Computed values

Within r2SCAN, MnCu₄Te₂Se₂ (C2, No. 5) is found to have a mean interatomic distance between selenium and its 5 nearest neighbouring atoms of 2.442 Å and a mean interatomic distance between tellurium and its 5 nearest neighbouring atoms of 2.599 Å. Within HSE06, AuYSrSe₂S (Pm, No. 6) is found to have a mean interatomic distance between selenium and its 5 nearest neighbouring atoms of 2.942 Å and a mean interatomic distance between sulfur and its 5 nearest neighbouring atoms of 2.834 Å. Within r2SCAN, Pb₃TeSeBr₂ (P1̄, No. 2) is found to have a mean interatomic distance between selenium and its 5 nearest neighbouring atoms of 3.057 Å.